DFT results

bare cubic TaN(100), distorted, reaction Hf(NMe2)4 → C8H23HfN4* + H* (by C-H scission, on the surface's metal atoms; Hf(NMe2)4 = tetrakis(dimethylamido)hafnium) at a full inhibitor layer of (dimethylamino)trimethylsilane (bound by SiMe3(NMe2) → SiC5H14N* + ½ H2; 1.9 per nm²), 1.54 nm² cell; r²SCAN+rVV10 (remark: its electronic state is in doubt; the ideal slab's distortion is peculiar to this cell); transition-state Bader charge of the reacting Ta atom 1.84 e; transition-state Bader charge of the reacting C atom 0.17 e; transition-state Bader charge of the reacting H atom -0.19 e